Task: estimate the HSE06 hybrid DFT result for wurtzite AlP [P63mc].
Answer: ΔHf -0.73 eV atom⁻¹
Measurements on AlP (zinc blende, F-43m) find a formation enthalpy of -167 kJ/mol (298 K).

Task: estimate the HSE06+D3 result for K2Li2BaBi2 [R-3m, No. 166].
Answer: ΔHf -0.73 eV atom⁻¹

Q: What does r2SCAN meta-GGA give for Zr7NbN8 [Fm-3m, No. 225]?
A: The ΔHf is -1.84 eV atom⁻¹.

Task: estimate the HSE06 hybrid DFT result for CaLaNb2O3N3 [Pm, No. 6].
Answer: ΔHf -2.16 eV atom⁻¹

Q: What does r2SCAN+U+rVV10 give for V2WO6 [P42/mnm, No. 136]?
A: The ΔHf is -2.43 eV atom⁻¹.

Task: estimate the r2SCAN+rVV10 result for PbGeTeSe [Pmn21, No. 31].
Answer: ΔHf -0.32 eV atom⁻¹

Task: estimate the r2SCAN+rVV10 result for InGa2As3 [I-4m2, No. 119].
Answer: ΔHf -0.39 eV atom⁻¹

Q: What does r2SCAN meta-GGA give for Sc2HfC2O [P-3m1]?
A: The ΔHf is -1.78 eV atom⁻¹.

Q: What does r2SCAN meta-GGA give for TiGeF6 [Cc, No. 9]?
A: The ΔHf is -3.09 eV atom⁻¹.

Q: What does r2SCAN meta-GGA give for MoN [Cmc21, No. 36]?
A: The ΔHf is -0.52 eV atom⁻¹.
Experimentally, MoN (phase not stated) has a formation enthalpy of -17 kcal/mol.

Task: estimate the r2SCAN+rVV10 result for NH4In4I5 [P-4, No. 81].
Answer: ΔHf -0.48 eV atom⁻¹

Task: estimate the r2SCAN+U result for Bi2NiTiO6 [R3].
Answer: ΔHf -1.92 eV atom⁻¹

Q: What does DFT (PBEsol) give for ThOs4As10P2 [C2/m, No. 12]?
A: The ΔHf is -0.43 eV atom⁻¹.

Q: What does r2SCAN+U give for Cu3SiO4 [I-42m]?
A: The ΔHf is -1.48 eV atom⁻¹.

Task: estimate the r2SCAN+rVV10 result for Ir3Ge2Te [P21/c].
Answer: ΔHf -0.25 eV atom⁻¹

Q: What does r2SCAN meta-GGA give for ordered K1.5Na0.5BeF4 [P-3m1, No. 164]?
A: The ΔHf is -3.31 eV atom⁻¹.

Q: What does r2SCAN meta-GGA give for K4PbGe3 [I-4, No. 82]?
A: The ΔHf is -0.29 eV atom⁻¹.

Q: What does r2SCAN meta-GGA give for SrScO(BO3) [Pnma, No. 62]?
A: The ΔHf is -3.31 eV atom⁻¹.

Q: What does r2SCAN meta-GGA give for Sc4S3Cl2 [R-3m, No. 166]?
A: The ΔHf is -2.17 eV atom⁻¹.

Task: estimate the DFT (PBEsol) result for ordered AcMg0.5Cd1.5Al2 [C222, No. 21].
Answer: ΔHf -0.32 eV atom⁻¹

Task: estimate the r2SCAN meta-GGA result for LiSrCuSiS4 [Pc, No. 7].
Answer: ΔHf -1.29 eV atom⁻¹

Task: estimate the HSE06+D3 result for Ga3W2Se7 [P-6, No. 174].
Answer: ΔHf -0.63 eV atom⁻¹

Task: estimate the r2SCAN meta-GGA result for SrCu4Sn2 [I4/mcm, No. 140].
Answer: ΔHf -0.23 eV atom⁻¹

Task: estimate the DFT (PBEsol) result for Ti4TaB4N3 [P-3m1, No. 164].
Answer: ΔHf -1.40 eV atom⁻¹

Q: What does DFT (PBEsol) give for InWN2 [P63/mmc, No. 194]?
A: The ΔHf is -0.13 eV atom⁻¹.

Q: What does r2SCAN meta-GGA give for Sc3Ti4Ge2N10 [P-1]?
A: The ΔHf is -1.30 eV atom⁻¹.

Task: estimate the r2SCAN0 result for K2HfO3 [Pmc21, No. 26].
Answer: ΔHf -2.64 eV atom⁻¹

Q: What does r2SCAN+rVV10 give for Li2SrCa2Ge2Te4Se2 [R-3m, No. 166]?
A: The ΔHf is -1.24 eV atom⁻¹.

Q: What does r2SCAN+rVV10 give for Cs2Cd5SnSe8 [P-42m, No. 111]?
A: The ΔHf is -0.73 eV atom⁻¹.

Q: What does HSE06 hybrid DFT give for CdGe2Se2 [P-3m1, No. 164]?
A: The ΔHf is -0.34 eV atom⁻¹.

Q: What does r2SCAN meta-GGA give for Sc2AsSe [R-3m, No. 166]?
A: The ΔHf is -1.76 eV atom⁻¹.

Q: What does r2SCAN meta-GGA give for Sc4Pt4Sb3Te [P-43m, No. 215]?
A: The ΔHf is -1.20 eV atom⁻¹.